[r2SCAN+D3(BJ)] Ac2LaNa3Te6 (C2/m, monoclinic): ΔH_f = -1.67 eV atom⁻¹
[SCAN] Al2Ga2P3Sb (R3m, rhombohedral) (remark: doubtful: it includes the strain energy of another functional's geometry): ΔH_f = -0.41 eV atom⁻¹
[optB88-vdW] YAu2Mg2 (I4/mmm): ΔH_f = -0.65 eV atom⁻¹
[RPA@r2SCAN] LiMgHgBi (F-43m): ΔH_f = -0.35 eV atom⁻¹